SevenNet-l3i5 (machine-learned potential) gives K4Ag2NbVS8 (space group No. 22) a highest zone-centre vibration of the computed cell of 452.1 cm⁻¹ and an energy of mixing from K2AgVS4 and K2AgNbS4 in the Fddd structure of -0.040 meV/atom.
WC predicts that D022 VPd3 (space group I4/mmm) has a density of states within about 0.2 eV of the Fermi level of 0.808 states/eV per atom, a mean Fermi velocity of 3.027 10⁵ m/s, a spin polarisation near the Fermi level of 35.92 % and a largest spin moment on one atom of 0.698 μB.
PET-MAD-S 1.6 (machine-learned potential) gives ordered Al0.25In0.75N (space group No. 156) an energy of formation of -0.42 eV/atom.
DFT (PBE) gives the (001) face of Ru2Pt (space group No. 71) (8.3 Å film) a density of states within about 0.2 eV of the Fermi level of 1.721 states/eV per atom.
DFT-LDA gives the (100) face of AgCuNiSn (space group No. 31) (4.5 Å film) a work function of 4.66 eV.
DFT-LDA predicts that the (100) face of LiBeAs (space group No. 129) (11.3 Å film) has an ionization energy of 4.41 eV.
DFT (PBE) gives ScGa2Al3N6 (space group No. 12) a hole mass (harmonic mean over directions) of 0.543 m_e.
DFT (PBEsol) predicts that the (010) face of ordered Zr0.5Ti0.5Si2 (space group No. 38) (7.2 Å film) has a work function of 4.40 eV.
DFT (PBE) gives a thin film exposing the (111) face of CeSn3 (about 8 Å thick) a work function of 3.86 eV.
PW91 predicts that the (100) surface of HfSnO4 (space group Cmmm) (6.8 Å film) (remark: doubtful: it includes the strain energy of another functional's geometry) has a surface energy of 0.74 J/m2.
DFT (PBEsol) gives YAl3P3N (space group No. 8) an energy of formation of -0.87 eV/atom.
DFT (PBE) gives the (001) face of MoPt2-type VPt2 (space group No. 71) (8.4 Å film) a density of states within about 0.2 eV of the Fermi level of 1.309 states/eV per atom.
DFT-LDA gives the (010) face of RbCuBr3 (space group No. 60) (18.3 Å film) (remark: not the ground state) a density of states within about 0.2 eV of the Fermi level of 0.718 states/eV per atom and a largest spin moment on one atom of 0.001 μB.
WC predicts that the (010) face of VCrAs2 (space group No. 26) (18.5 Å film) (remark: doubtful: it includes the strain energy of another functional's geometry) has a surface energy of 2.30 J/m2.
r2SCAN meta-GGA predicts that the (001) surface of rock-salt PbSe (space group Fm-3m) (6.2 Å film) has a mean distance to the nearest neighbour of 2.792 Å, a distance between the film's outermost nuclei of 2.827 Å and a shortest distance between two atoms of 2.792 Å.
optB86b-vdW gives a sheet of MoSeTe (space group R3m) (3 layers) (remark: doubtful) an electron affinity of 5.41 eV.